Computed values

When a Ga atom (bonded to 3 N at 1.90 to 1.96 Å and 1 F at 1.99 Å; bonded to the added F; 0.9 Å into the Al0.25Ga0.75N from the interface at the metal face (0001) of Al0.25Ga0.75N) at a Ga dangling bond (backed by three N) with added F (charge 0; 0.2 Å into the Al0.25Ga0.75N from the interface at the metal face (0001) of Al0.25Ga0.75N) in a stack of SiO2 on polar Al0.25Ga0.75N surfaces is calculated with HSE06 (remark: one small model of the interface), the q_IAO(Ga) in the ground state is 1.02 e. We ran HSE06 on a Ga atom (bonded to 1 O at 1.81 Å and 3 As at 2.55 to 2.65 Å; bonded to the added O; 2.0 Å into the In0.5Ga0.5As from the interface) at an As dangling bond (backed by one Al, one Ga and one In) with O in place of the As (charge 0; 0.7 Å into the In0.5Ga0.5As from the interface) in a stack of Al2O3 on the As-terminated (001) face of In0.5Ga0.5As (remark: one small model of the interface; the alloy is an ordered stand-in) and found that its q_IAO(Ga) in the ground state is 0.50 e.